Ti at the Σ5 symmetric tilt GB in bcc Mo with boundary plane (310) and tilt axis [001], on Mo sites, solute coverage 6.37 atoms/nm² / r2SCAN meta-GGA (remark: the solute's site lies off the boundary plane) / shortest Ti-Mo distance 2.65 Å / shortest Ti-Ti distance 3.15 Å / Bader charge of the Ti solute 1.16 e / expansion normal to the boundary, relative to the clean one -0.02 Å